Computed values

Task: estimate the DFT-r2SCAN result for a Zn atom (bonded to 5 O; 3.73 Å from the defect) at an O vacancy holding one H (charge -1; as H on metal; the missing O was bonded to 2 Ga and 1 Zn; nearest metals Ga at 1.8 Å, Zn at 1.9 Å, Ga at 2.7 Å, Ga at 3.1 Å and Ga at 3.4 Å) in amorphous multicomponent oxide with In, Ga and Zn cations in a mole ratio of 1:1:4 (remark: such values missed their lab check; a learned potential made the glass; it may ionize in a larger cell; metals trap two of the electrons, and in HSE06 such forms are almost never as stable as charge +1).
Answer: nuclear quadrupole coupling constant C_Q of ⁶⁷Zn 14.2 MHz and η (EFG) 0.27